Simulation summary

Co6CuNi5 (Immm) by PBEsol => magnetic moment 1.09 μB/atom
YFeC2 (P4/nmm) by HSE03 => magnetic moment 0.41 μB/atom
MnPtSn (F-43m), lattice fixed to that of UPtSn by HSE03 => magnetic moment 1.54 μB/atom [experiment: unstrained MnPtSn (C1b, F-43m): saturation moment per atom = 1.14 μB]
HgFe (P4/mmm), lattice fixed to that of PtFe by LAK => magnetic moment 0.00 μB/atom
Fe3Ge (Pm-3n) by r²SCAN+SOC => magnetic moment 1.99 μB/atom [experiment: Fe3Ge (Ni3Sn type, P63/mmc): saturation moment per atom = 1.43 μB]
Fe4Ir3Ni (I4/mmm) by vdW-DF-cx (remark: not the ground state) => magnetic moment 1.14 μB/atom
NaBaVF6 (P312), biaxial ε_∥ = -1%, (0001) plane by sX-LDA => magnetic moment 0.22 μB/atom
Y2MnIr4As3 (P-4m2) by LDA (remark: not the ground state) => magnetic moment 0.17 μB/atom
FeCuS3 (R-3) by PBEsol => magnetic moment 0.00 μB/atom
Mn5Co6Ga (Cmmm) by vdW-DF-cx => magnetic moment 1.67 μB/atom
Mn2Pt5Co (P3m1), +3% biaxial strain parallel to (0001), zero out-of-plane strain by r2SCAN => magnetic moment 1.41 μB/atom
orthorhombic SrCuO2, +2% axial strain in the [010] direction by OFR2 => magnetic moment 0.17 μB/atom
MnCoNi4 (Pmmm) by PBEsol => magnetic moment 0.96 μB/atom
CaFe2BiO6 (R3), collinear AFM, moments changing sign from one (0001) plane to the next by PBEsol => magnetic moment 0.09 μB/atom
ScNiNO (Pmmm) by r2SCAN => magnetic moment 0.00 μB/atom
HfMnRhFe (P-42m) by PBEsol => magnetic moment 1.06 μB/atom